Computed values

Au2WS4 [P-42m], sheet, 3 layers / HSE06@PBE / ionization potential: 5.49 eV
O3-NaScO2 [R-3m], (11-20) surface, 9.4 Å film / GGA-PBEsol / ionization potential: 4.58 eV
Cd<sub>2</sub>SeTe(100) surface [Pmn2<sub>1</sub>, orthorhombic], 4.4 Å film / PBEsol+D3(BJ) / ionization potential: 5.79 eV
Mg<sub>2</sub>CdZnO<sub>4</sub>(11-20) surface [P3m1, trigonal], 8.2 Å film / GGA-PBE / ionization potential: 5.57 eV
Cd<sub>2</sub>ZnSTe<sub>2</sub>(010) surface [Imm2, orthorhombic], 6.5 Å film / DFT-LDA / ionization potential: 5.19 eV
wurtzite aluminum arsenide(10-10) surface, 10.4 Å film / GGA-PBEsol / ionization potential: 5.38 eV [measured: AlAs (F-43m): ionisation energy = 6 eV]
InGaAlAs3, (10-10) film, about 7 Å thick (on the ordered crystal's own axes), with P for the outermost As / DFT-LDA / ionization potential: 5.47 eV
Pb<sub>6</sub>SeTe<sub>5</sub>(10-10) surface [P-3m1, trigonal], 7.8 Å film / GGA-PBEsol / ionization potential: 4.67 eV